First-principles data

[transition-state theory on rev-vdW-DF2//r2SCAN+rVV10 (no better than guessing on published processes)] bare Cu(111) surface relative to amorphous SiO₂ with 4.1 OH nm⁻², initial uptake of methoxo(methyl)bis(methylcyclopentadienyl)hafnium after the inhibitor pyridine (100 Pa; a layer with a one-molecule gap in each cell wherever it stays), at 10 Pa precursor (remark: this method missed its lab check on sticking probabilities; first steps on ideal surfaces, not a film's selectivity; one patch of a glass that a learned potential made; the limits are for a further step that takes 1 s or no time; the reference surface relaxed to a lower form; the slab has a lower form; this approach missed its lab check on selectivity; uptake on Cu(111) may be too low): lower limit of log10 of the uptake rate on Cu(111) over that on SiO2 (150 °C) = -11.7, lower limit of log10 of the uptake rate on Cu(111) over that on SiO2 (250 °C) = -10.0, lower limit of log10 of the uptake rate on Cu(111) over that on SiO2 (350 °C) = -8.3, upper limit of log10 of the uptake rate on Cu(111) over that on SiO2 (150 °C) = -3.4, upper limit of log10 of the uptake rate on Cu(111) over that on SiO2 (250 °C) = -3.3, upper limit of log10 of the uptake rate on Cu(111) over that on SiO2 (350 °C) = -2.7
[PBEsol (partly with r2SCAN force constants) + T-matrix and Boltzmann transport] MgO (Fm-3m), P on Mg's site, charge +3, no free-carrier scattering (remark: the same calculation in r2SCAN missed its lab check on dopants that give free carriers; the defect's scattering is probably a little low): threshold defect concentration (lowering the lattice thermal conductivity at 300 K by 10%) = 3.2e+19 cm⁻³, threshold defect concentration (lowering the lattice thermal conductivity at 300 K by 50%) = 6.2e+20 cm⁻³
[HISS] amorphous In-Ga-Zn oxide (In:Ga:Zn = 1:3:6) (remark: a learned potential made the glass; larger cells give narrower gaps): calculated gap with tail states = 3.53 eV
[ωB97X-D3(BJ)] product complex (PC) for the ligand exchange TaBr₅(g) + Zn(C₂H₅)₂(g) → Ta(C₂H₅)Br₄(g) + Zn(C₂H₅)Br(g), spin singlet: entropy at 298 K and 1 bar relative to the separated reactants = -171.4 J/(mol K), Br-Zn distance (shorter additional bond between the two reactants) = 2.54 Å, Br-Zn Mayer bond order (shorter additional bond between the two reactants) = 0.41, Br-Zn distance (longer additional bond between the two reactants) = 2.57 Å, Br-Zn Mayer bond order (longer additional bond between the two reactants) = 0.36, total Hirshfeld charge on the first reactant's atoms = -0.05 e
[transition-state theory on rev-vdW-DF2//r2SCAN+rVV10] amorphous Si₃N₄ surface with 4.3 NH₂ nm⁻² and 4.3 NH nm⁻², MoO2Cl2 adsorbed on a full inhibitor layer of butyltrihydroxysilane (bound by Si(nBu)(OH)3 + NH2* → SiC4H11O3* + NH3; 3.4 per nm²), less one molecule per cell,, 10 Pa gas pressure, 1.16 nm² cell (remark: not checked against measurements; one patch of a glass that a learned potential made; the reference layer relaxed to a lower form; the slab has a lower form; with estimated vibrations): log10 of the equilibrium fractional coverage by the intact molecule, ignoring reactions (400 °C) = -6.1
[PBEsol on HSE06 geometries] monoclinic IGZO (P2/m, #10), Fe replacing Ga (Fe_Ga), Ga/Zn row ordering, q = +1, S = 2, near-Cs symmetry: net spin on all the Fe atoms = 3.14 electrons, net spin on all the Ga atoms = 0.02 electrons, net spin on all the In atoms = 0.01 electrons, net spin on all the O atoms = 0.77 electrons, net spin on all the Zn atoms = 0.06 electrons
[r2SCAN+rVV10//rev-vdW-DF2] CH₃C(C)OH* on Cu(111) (remark: the same calculation in rev-vdW-DF2 missed its lab check): formation energy (against CH4(g), H2O(g) and H2(g)) = 4.08 eV
[scalar-relativistic r2SCAN] isolated neutral Ni–Re atom pair, lowest-lying state found, unrestricted orbitals: net number of unpaired spins (1.4 Å apart) = 5, net number of unpaired spins (1.5 Å apart) = 5, net number of unpaired spins (1.6 Å apart) = 5, net number of unpaired spins (1.8 Å apart) = 5, net number of unpaired spins (2 Å apart) = 5
[r2SCAN+rVV10] Co(0001) with 4.8 I per nm² on its terrace, etch step *CoI + *I → CoI2(g) (the Co is an adatom, and takes I from the terrace), 0.84 nm² cell (remark: not checked against measurements; another form of the site takes a further ligand with no barrier; other bonds change too; the open-shell product is less sure): reaction energy (to the separated products) = 2.71 eV
[RPBE on r2SCAN geometries] hexagonal ruthenium metal (P6₃/mmc, #194), W solute (remark: the same calculation in r2SCAN missed its lab check on differences between solutes): equilibrium activation energy of diffusion by vacancies, from its most stable site = 4.78 eV
[B3LYP-D4/C-PCM] third intermediate in the aqueous cleavage of the Si-N bond of Si(NH2)F2-NHSiH3 (a cluster model of silicon nitride) by water, 3 further explicit waters, in pure water, associative path; at this point: adduct: Si-N distance (bond to the leaving group) = 1.719 Å, Si-O distance (new bond) = 1.661 Å, angle between the new bond and the bond to the leaving group = 124 degrees
[HSE06-D3//r2SCAN+rVV10] HCl on amorphous Al₂O₃ with 7.2 OH/nm², coverage 0.90 per nm², reacted: split into Cl (on Al) and H (on O), 1 Cl-H bond opened (remark: not checked against measurements; one small patch, and a learned potential made the glass; the surface is metastable, as it has a lower form; other products may be lower): reactive adsorption energy from the gas (negative if exothermic) = -1.42 eV
[HSE06-D3(BJ)//r2SCAN+rVV10] amorphous MoO₃ with an OH density of 4.1 nm⁻², as a model of native Mo oxide, ethanol adsorbed, supercell area of 1.46 nm² (remark: not checked against measurements; one patch of a glass that a learned potential made): molecular adsorption energy (negative if bound) = -1.07 eV
[HSE06 + Boltzmann transport with a constant mean free path] orthorhombic SnPdCa (Pnma, #62), r²SCAN geometry, b < a < c setting (remark: the same calculation in r2SCAN missed its lab check): apparent carrier density from the size of the mean Hall coefficient at 295 K = 2.74 ×10²² cm⁻³, Hall mobility at 295 K per nm of mean free path = 1.11 cm²/(V s)
[r2SCAN+rVV10] a free-standing (111) film of 5 cation layers cut from polar orthorhombic (Pca21) Hf0.5Zr0.5O2, polar axis c, Hf and Zr in alternate planes, at +1.5% biaxial strain, with 1 × (OH⁻ added on the positive face and H⁺ added on the negative face) per 47 Å² cell (remark: not checked against measurements): mean bond length of O bound to 2 cations (at the polarization's negative face) = 2.01 Å, mean Bader charge of O bound to 2 cations (at the polarization's negative face) = -1.28 e, mean bond length of O bound to 3 cations (at the polarization's negative face) = 2.17 Å, mean Bader charge of O bound to 3 cations (at the polarization's negative face) = -1.34 e, mean bond length of O bound to 4 cations (at the polarization's negative face) = 2.20 Å, mean Bader charge of O bound to 4 cations (at the polarization's negative face) = -1.33 e
[ωB97M-V//r2SCAN+rVV10] amorphous SiO₂ with a methylated surface, used as a model of SiOCH, having 2.8 Si-CH₃ and 1.4 OH per square nanometer, iodoethane adsorbed, supercell area of 1.45 nm² (remark: not checked against measurements; one patch of a glass that a learned potential made; the slab may have a lower form): molecular adsorption energy (negative if bound) = -0.58 eV